r2SCAN gives gold incorporated on the nickel sublattice (Au_Ni) in Hf₂PtNiGe₂ in P-4m2 (1 in 4) (remark: doubtful) a net spin magnetisation per cell of 0.154 μ_B and a maximum site-projected spin moment of 0.018 μ_B.
LDA gives a sheet of ZrSeTe in P3m1 (3 layers) a near-Fermi-level density of states (DOS, window half-width ≈ 0.2 eV) of 0.264 states/eV per atom.